Compound  Symmetry  Functional  Volume [Å³/atom]
Li4Ca3Sn2N6  C2/m  r²SCAN  13.5
orthorhombic SrLaAsO  Pmc2₁  r2SCAN+rVV10  27.3